Simulation summary

Crystal, Space group, Functional, Result
InSrBa2, "P4/mmm, tetragonal", r²SCAN, per-atom electron population of the occupied Ba(5p) states 6.0; normalized first moment of the occupied Ba 5p projected density of states about EF -14.41 eV; per-atom electron population of the occupied In(5s) states 1.7; normalized first moment of the occupied In 5s projected density of states about EF -5.06 eV; per-atom electron population of the occupied In(5p) states 3.0; normalized first moment of the occupied In 5p projected density of states about EF -1.00 eV
ZnAu3Th2, "Imm2, orthorhombic", r²SCAN, imaginary part of the interband dielectric function at 3 eV 8.6; imaginary part of the interband dielectric function at 5 eV 8.2